First-principles data

Calculations on BiMnO(AsO4) (P-1) (at 300 K) with r2SCAN+U yield a lattice thermal conductivity κ_L of 3.0 W/(m·K), a lattice thermal conductivity κ_l in the absence of isotopic disorder of 3.0 W/(m·K), a lattice thermal conductivity at a grain size of 100 nm of 2.1 W/(m·K), a phonon thermal diffusivity D_ph of 1.3 mm²/s, a heat capacity at constant volume (C_v) of 2.30 MJ/(m³ K) and a heat-capacity-weighted anharmonic phonon linewidth as a percentage of frequency of 2.8.

With r²SCAN, we obtain for Gd2WO6 (P2/c) (absolute temperature 300 K) a lattice thermal conductivity κ_L of 4.2 W/(m·K), a lattice thermal conductivity κ_l in the absence of isotopic disorder of 4.2 W/(m·K), a lattice thermal conductivity at a grain size of 100 nm of 2.9 W/(m·K), a phonon thermal diffusivity D_ph of 1.7 mm²/s, a heat capacity at constant volume (C_v) of 2.49 MJ/(m³ K) and a heat-capacity-weighted anharmonic phonon linewidth as a percentage of frequency of 2.1.